Calculated properties

Calculations on the gas-phase reaction CH3C(CH2)CH3 → CH3C(CH2)CH2 + H with a collision-limit estimate on ωB97M(2)//PBE0-D3(BJ) with Lindemann falloff (remark: not checked against measurements) yield a log10 of an upper bound on the rate constant in s⁻¹ (300 °C, in 100 Pa of N2) of -17.0.